First-principles data

Calculations on Ca substituting for Zr in Zr4Co7Ge6 (Im-3m) (1 in 8) with DFT-PBEsol (remark: doubtful: the average over energy may be far from the value at the Fermi level itself, and can even change the other way) yield a density of states within about 0.4 eV of the Fermi level of 0.488 states/eV per atom.

With DFT-r2SCAN, we obtain for Ti3Co4Al (Fmmm) a density of states within about 0.4 eV of the Fermi level of 0.418 states/eV per atom, a spin polarisation near the Fermi level of 86.08 % and a largest spin moment on one atom of 1.202 μB.

With DFT (LDA), we obtain for monoclinic Ti₄Al₇Ge (C2, no. 5) (dopants on mutually distant sites) a density of states within about 0.4 eV of the Fermi level of 0.512 states/eV per atom.

Calculations on Ta3B2 (P4/mbm) with rMS-RPBEl yield a density of states within about 0.4 eV of the Fermi level of 0.274 states/eV per atom.

With LDA (VWN), we obtain for CaCu5-type LaNi₅ a density of states within about 0.4 eV of the Fermi level of 1.235 states/eV per atom, a spin polarisation near the Fermi level of -16.99 % and a largest spin moment on one atom of 0.244 μB.

With DFT-PBEsol, we obtain for Bi_Nb (site 3 of 3) in a sheet of Nb₃ReSe₈ (1 out of 9) a density of states within about 0.4 eV of the Fermi level of 0.368 states/eV per atom, a spin polarisation near the Fermi level of -2.32 %, a net spin moment of the cell of 0.795 μB and a largest spin moment on one atom of 0.151 μB.

With DFT-HSE06, we obtain for tetragonal Nb₄BSi (P4/mcc, no. 124) a density of states within about 0.4 eV of the Fermi level of 0.362 states/eV per atom.

Calculations on V_Mo× in hexagonal ZrMo₂N₃ (P6₃/mcm, no. 193) (periodic cell with 36 atoms) with HISS yield a density of states within about 0.4 eV of the Fermi level of 0.290 states/eV per atom.

Calculations on V_La× (next to 2 Sb and 4 Se) in tetragonal La₂SbSe (P4/mmm, no. 123) (periodic cell with 32 atoms) with r2SCAN-L yield a density of states within about 0.4 eV of the Fermi level of 0.400 states/eV per atom.

With DFT-HSE06, we obtain for Mn_Co× (next to 2 Co, 4 Mn and 6 Ni) in orthorhombic Mn₃Co₄Ni₅ (Amm2, no. 38) (periodic cell with 24 atoms) a density of states within about 0.4 eV of the Fermi level of 0.282 states/eV per atom, a spin polarisation near the Fermi level of -19.23 %, a net spin moment of the cell of 45.89 μB and a largest spin moment on one atom of 3.784 μB.

With WC, we obtain for V_Ga× (5-fold site) in tetragonal SrNiGa₃ (I4mm, no. 107) (periodic cell with 25 atoms) a density of states within about 0.4 eV of the Fermi level of 0.532 states/eV per atom.

Calculations on S_N in orthorhombic Al₄NPAs₂ (Pmm2, no. 25) (1 out of 4) with DFT-r2SCAN yield a density of states within about 0.4 eV of the Fermi level of 0.088 states/eV per atom.

With DFT-HSE06, we obtain for hexagonal ordered ScTe₀.₅Se₀.₅ (P6̄m2, no. 187) a density of states within about 0.4 eV of the Fermi level of 0.508 states/eV per atom.

With DFT-PBEsol, we obtain for Al substituting for Sn in SnSi7 (P21/m) (12.5% Al) a density of states within about 0.4 eV of the Fermi level of 0.142 states/eV per atom.

With MS0, we obtain for Zr_Pd× (site 2 of 2) in tetragonal ZrPd₃ (I4/mmm, no. 139) (periodic cell with 32 atoms) a density of states within about 0.4 eV of the Fermi level of 0.415 states/eV per atom.

Calculations on Mo_As in cubic Cu₃AsS₄ (P4̄3m, no. 215) (1 out of 4) with DFT-HSE06 (remark: doubtful: a missing or small moment may come from starting with too little spin, or none) yield a density of states within about 0.4 eV of the Fermi level of 0.244 states/eV per atom.

With r2SCAN+rVV10, we obtain for hexagonal LaPtAs (P6₃/mmc, no. 194) a density of states within about 0.4 eV of the Fermi level of 0.303 states/eV per atom.

Calculations on V_Ta× (site 2 of 3) in tetragonal TiTa₃Mo₄ (P4/mmm, no. 123) (periodic cell with 32 atoms) with optB88-vdW yield a density of states within about 0.4 eV of the Fermi level of 0.968 states/eV per atom.

Calculations on Al_Ga (14-fold site) in tetragonal Rh₂NiGa₃ (P4/mmm, no. 123) (1 out of 12) with DFT-r2SCAN yield a density of states within about 0.4 eV of the Fermi level of 0.420 states/eV per atom.

With optB88-vdW, we obtain for cubic Ni₆In₂C (Fm3̄m, no. 225) a density of states within about 0.4 eV of the Fermi level of 0.523 states/eV per atom.

With GFN1-xTB (tight binding), we obtain for V_O× (3-fold site) in tetragonal MgTi₄O₈ (I4̄m2, no. 119) (periodic cell with 26 atoms) a density of states within about 0.4 eV of the Fermi level of 0.941 states/eV per atom.

With HSE12s, we obtain for Nb_Hg× in trigonal Hg₂NbF₆ (P3̄1m, no. 162) (periodic cell with 27 atoms) a density of states within about 0.4 eV of the Fermi level of 0.160 states/eV per atom.

With DFT-PBEsol, we obtain for tetragonal Sr₂Pt₄Zn₃In (P4̄m2, no. 115) a density of states within about 0.4 eV of the Fermi level of 0.343 states/eV per atom.

Calculations on Ba2Nb5O9 (P4/mmm) with TM yield a density of states within about 0.4 eV of the Fermi level of 0.195 states/eV per atom.